{"formula": "the reaction Ti(Cp)* → Ti(cyclo[CCHCHCHCH])* + H* on N/Ti-terminated TiN(100)", "xc": "harmonic transition-state theory on RPBE//rev-vdW-DF2", "log10 of the forward rate constant in s⁻¹ (200 °C)": -5.9, "log10 of the forward rate constant in s⁻¹ (300 °C)": -2.8, "log10 of the forward rate constant in s⁻¹ (400 °C)": -0.5, "log10 of the backward rate constant in s⁻¹ (300 °C, per site at unit coverages)": 7.0}